Calculated properties

Within hybrid DFT (HSE06), SiSn (space group P63mc) (-1.5% biaxial strain in the (0001) plane) is found to have a calculated energy band gap of 0.94 eV.
Within hybrid DFT (HSE06), KAsF6 (space group R-3, No. 148) ([0001] axis strained uniaxially by +3%) is found to have a calculated energy band gap of 8.13 eV.